First-principles data

Task: estimate the HSE06 with spin-orbit coupling result for Pb2ZrTiO6 (space group I4mm).
Answer: E<sub>g</sub> (HSE06+SOC) 3.11 eV, HSE06 spin-splitting energy ΔE at the VBM 12 meV, linear-in-k spin-splitting parameter of the valence band edge from HSE06 0.41 eV Å, Rashba contribution to the spin texture at the valence band edge (HSE06) 84 %, HSE06 VB-edge uniaxial spin fraction 87 % and overall single-axis fraction of the VBM spin texture (HSE06) 50 %

Task: estimate the r²SCAN result for the (011) NaScTiO<sub>4</sub> surface (space group Pmc2<sub>1</sub>).
Answer: surface energy σ 1.16 J/m^2